First-principles data

r2SCAN+rVV10 predicts that a (101) superlattice of rutile TiO2 and HfO2 (3 and 1 cation planes in turn, stress-free, space group P21/c) (remark: not checked against measurements; the rutile cell can't hold a distortion that may lower it) has an effective coordination number (ECoN) of Hf of 6, a maximum atomic displacement of Hf relative to its ideal position of 0.00 angstrom and a maximum atomic displacement of O relative to its ideal position of 0.15 angstrom.